First-principles data

* LiMnF4 (P21/c), (110) surface, 8.5 Å film: r2SCAN meta-GGA total magnetic moment per atom 0.7 Bohr magnetons per atom
* M-TbTaO4: DFT (PBEsol) total magnetic moment per atom 1.0 Bohr magnetons per atom
* Fe3Ni2(001) surface (Pmna, #53), thickness t = 11.3 Å: HSE06 hybrid DFT total magnetic moment per atom 2.1 Bohr magnetons per atom
* Ba2HoTaO6 (Fm-3m), (110) surface, 5.9 Å film: r2SCAN meta-GGA total magnetic moment per atom 0.4 Bohr magnetons per atom
* C14 Laves phase GdOs2(10-10) surface, thickness t = 4.6 Å: DFT (PBEsol) total magnetic moment per atom 2.3 Bohr magnetons per atom
* Ni3Fe2Co (P1, #1): DFT (PBEsol) total magnetic moment per atom 1.4 Bohr magnetons per atom
* Cr2O3 (Immm, #71): PBEsol+U (remark: not the ground state) total magnetic moment per atom 1.2 Bohr magnetons per atom
* CaMnIrGe2(100) surface (I-4m2, #119), thickness t = 8.0 Å: r²SCAN+rVV10 total magnetic moment per atom 0.7 Bohr magnetons per atom
* CoPd2(001) surface (Immm, #71), thickness t = 4.0 Å: r2SCAN meta-GGA total magnetic moment per atom 1.1 Bohr magnetons per atom
* Fe5Pt4Pd(110) surface (P4/mmm, #123), thickness t = 5.7 Å: DFT (PBEsol) total magnetic moment per atom 1.7 Bohr magnetons per atom
* AmP (Fm-3m, #225): rVV10 total magnetic moment per atom 3.0 Bohr magnetons per atom
* Co3PdNi3 (I4mm), (100) surface, 3.8 Å film: DFT (PBEsol) total magnetic moment per atom 1.2 Bohr magnetons per atom
* Mn2NiO8 (P-3, #147), 2D form, 2 ML: r²SCAN+rVV10 total magnetic moment per atom 0.2 Bohr magnetons per atom
* K2MnI2Cl4 (I4/mmm, #139): DFT-LDA total magnetic moment per atom 0.3 Bohr magnetons per atom
* rock-salt GdP(001) surface, thickness t = 11.3 Å: DFT (PBEsol) total magnetic moment per atom 3.5 Bohr magnetons per atom
* TaMn2Co3 (Cmmm), (010) surface, 18.5 Å film: DFT (PBEsol) total magnetic moment per atom 1.5 Bohr magnetons per atom